We ran HSE06 on r²SCAN geometries on an O atom (bonded to 2 In and 1 Ga; 3.95 Å from the defect) at an O vacancy (charge +2; the missing O was bonded to 3 In and 1 Zn; nearest metals In at 2.2 Å, In at 2.4 Å, In at 2.8 Å, In at 3.3 Å and Zn at 3.5 Å) in low-density a-InGaZnO$_4$ (ρ = 5.53 g/cm³) (remark: such values missed their lab check; a learned potential made the glass; includes a lasting rearrangement of the glass) and found that its quadrupole coupling C_Q of ¹⁷O is 5.51 MHz.